{"formula": "a-SiO2 terminated by OH at an areal density of 4.1 nm⁻²", "case": "band of the C-C stretch of CH3 bonded to C (mixed with the N-C stretch of CH3 bonded to N; the higher in wavenumber of 2 such; 2 modes per cell) at the reacting site before the step O-H* + (O)2Hf(NEtMe)2* → (O)3Hf(NEtMe)* + HNEtMe (earlier: Hf(NEtMe)4 binds at O-H and loses NEtMe as HNEtMe, then the grafted group loses NEtMe as HNEtMe to another O-H), supercell cross-section 1.5 nm²", "xc": "GGA-PBEsol", "remark": "not checked against measurements; one small patch, and a learned potential made the glass; rough, from few k-points", "per-cell infrared absorption intensity summed over x and y in the surface plane [km/mol]": 2.0}